{"compound": "LaB6", "space_group": "#221", "system": "zirconium substituting for lanthanum, 1 of 4 replaced", "method": "r2SCAN", "remark": "doubtful: the result may have an error that comes from the set-up or the analysis", "doped-site bond distance d_avg, averaged over the 24 nearest neighbours [angstrom]": 3.092}